Computed values

## regular Si-O bond near the interface of the (100) face of orthorhombic HfO2 on amorphous SiO2, 0.6 Å into the amorphous SiO2 from interface 1, total charge 0, reaction: Si-O + H2 → Si-H + H-O
r²SCAN results
remark: one path at one site in one model; may include a change elsewhere in the stack; only H's modes are counted; not checked against measurements
ΔE_ZPE‡ (forward, H): 0.132 eV
forward-barrier shift from zero-point motion with deuterium: 0.094 eV
zero-point vibrational energy correction to the reverse activation barrier, ordinary hydrogen (¹H): -0.101 eV
zero-point shift of the backward barrier, ²H: -0.071 eV
ΔZPE of reaction for H: 0.233 eV
reaction ZPE change, products minus reactants, with D: 0.165 eV

## monoclinic HfO2 [P21/c], W on Hf's site next to interstitial H, net spin 2 μB at charge -1 and 1 μB at charge -2, in a metastable form at charge -1
HSE results
remark: the host also self-traps holes; such energies were too low in their lab check
vertical optical emission energy, defect to valence band, charge -2 before capture: 3.34 eV

## indium(III) arsenide (InAs) [F-43m], isotropic in-plane tensile strain, (110) orientation, out-of-plane lattice spacing optimized
r²SCAN results
average in-plane true stress at 12% biaxial strain: 9.07 GPa
average in-plane true stress at 14% biaxial strain: 9.60 GPa
average in-plane true stress at 16% biaxial strain: 9.83 GPa
average in-plane true stress at 18% biaxial strain: 9.88 GPa
average in-plane true stress at 20% biaxial strain: 9.77 GPa
average in-plane true stress at 22% biaxial strain: 9.51 GPa

## amorphous In-Ga mixed oxide with a molar In-to-Ga ratio of 1:1, O atom (bonded to 3 In at 2.00 to 2.05 Å), quenched structure 6, no defects
r2SCAN with semicore states results
remark: such values missed their lab check; a learned potential made the glass
¹⁷O quadrupole coupling constant (C_Q): 5.96 MHz

## hexagonal boron nitride, C incorporated on the N sublattice neighboring O incorporated on the N sublattice, at the measured lattice, charge +1, spin 1/2, about Cs symmetry, nucleus: N with 3 B at 1.40 to 1.48 Å, 2.53 Å from the atom with the most spin
HSE results
¹⁴N A-tensor eigenvalue of smallest magnitude: -0.69 MHz
¹⁴N principal hyperfine coupling constant (middle by magnitude): -1.28 MHz
principal ¹⁴N hyperfine coupling constant of largest magnitude: 6.57 MHz
core contribution to A_iso(¹⁴N): -2.55 MHz

## GeH2F2 + HF → GeHF3 + H2 protolysis transition state in the gas phase, singlet pathway
ωB97X-D3(BJ) results
length of the Ge-H bond being cleaved: 1.78 angstrom
Mayer bond order of the breaking Ge–H bond: 0.46
length of the H-F bond being cleaved: 1.24 angstrom
Mayer bond order of the breaking H–F bond: 0.33
bond-forming Ge···F distance: 1.98 angstrom
Mayer bond order of the forming Ge-F bond: 0.51

## amorphous In-Ga-Zn oxide (In:Ga:Zn = 4:1:1), In atom (bonded to 5 O; 3.11 Å from the defect) at an O vacancy holding two H (charge +2; as one H on metal and a hydroxyl; the missing O was bonded to 3 In; nearest metals In at 2.1 Å, In at 2.1 Å, In at 2.2 Å, In at 3.0 Å and In at 3.5 Å)
r²SCAN results
remark: such values missed their lab check, which had only other elements; a learned potential made the glass; the structure isn't a minimum in HSE06
¹¹⁵In nuclear quadrupole coupling constant (C_Q): -272 MHz
EFG asymmetry parameter η: 0.34

## H elimination from Mo((CH3)3CN)2(N(CH3)2)2* to Mo((CH3)3CN)2(CH3NCH2)(N(CH3)2)* + H* on the Mo(321) slab precovered by 5.4 CO species per nm², supercell area of 1.67 nm²
rev-vdW-DF2 results
remark: this method missed its lab check on clean surfaces' barriers; the barrier may be far too high, as the path may not begin at the reactant's lowest pose; the clean surface's value is doubtful
coverage-induced shift of the transition-state energy from its clean-surface value, both relative to the gas phase: 1.85 eV

## wurtzite AlN with 8.33% Be and 8.33% Si on the cation sublattice, zero stress, single Al40Be4Si4N48 SQS, homogeneous polarization switching via the nonpolar h-BN-like phase
LDA results
remark: not checked against measurements
polarization switching barrier: 204.7 meV per formula unit
energy difference between the reversed and initial states at fixed dopant positions: -2.0 meV per formula unit
½ΔP on switching, c-axis component: 138.9 μC cm⁻²

## cleavage of Si2H6* into SiH3SiH2* and H* on the (111) face of Ni/Si-terminated NiSi predosed with 1.9 Me-amd per square nanometre, 1.54 nm² cell, Me-amd: N,N'-dimethylacetamidinate
harmonic transition-state theory on optB88-vdW//rev-vdW-DF2 results
remark: the same calculation in rev-vdW-DF2 missed its lab check on clean surfaces' barriers; an adsorbed state may be short-lived; the layer rearranges into a higher form than its reference, and a lower one may exist; the search may have missed a lower arrangement of the layer; getting through the layer probably has a higher barrier
log10 of the rate constant of the forward reaction in s⁻¹ at 200 °C: 7.3
log10 of the rate constant of the forward reaction in s⁻¹ at 300 °C: 8.0
log10 of the rate constant of the forward reaction in s⁻¹ at 400 °C: 8.5

## H-terminated Si0.5Ge0.5(100)-(2×1) with one H per dimer atom, etch step H2O2(g) → H2O (near the surface, with no covalent bond to it) + O (on the site's neighbour Si and a further Si), with the surface's Si-Si parted (the first reaction of H2O2 near the Ge-Si back bond of (*Ge)(*Si)(*SiH)GeH), near the site: one Si that starts bonded to Si at 2.34, Si at 2.36, Si at 2.39 and Ge at 2.40 Å, 1.22 nm² cell
r2SCAN+rVV10 results
remark: its k-points omit Γ, so the gap may be too wide; one random arrangement of the alloy
E_HOMO − E_vac of the slab before reaction: -5.06 eV
pre-reaction lowest unoccupied energy level of the slab with respect to vacuum: -3.38 eV

## amorphous phase of In-Ga-Zn-O with 3:1:1 cation stoichiometry, O atom (bonded to 2 In, 1 Ga and 1 Zn; 2.22 Å from the defect) at an O vacancy with one H 4.0 Å away (charge -1; as H on metal; the missing O was bonded to 2 In and 2 Zn; the metals nearest to the vacant site are Ga at 1.6 Å, In at 1.6 Å, Zn at 2.1 Å, Ga at 3.2 Å and Zn at 3.4 Å)
r²SCAN results
remark: not checked against measurements; a learned potential made the glass; it may ionize in a larger cell; metals trap two of the electrons, and in HSE06 such forms are almost never as stable as charge +1; without the cell's charged background, about 0.2 eV higher per unit of positive charge; with the core hole its sign may differ
initial-state O 1s core-level binding energy shift relative to the O average in the defect-free film: 0.41 eV
initial-state ΔBE(O 1s) vs. the same atom without the defect: 0.01 eV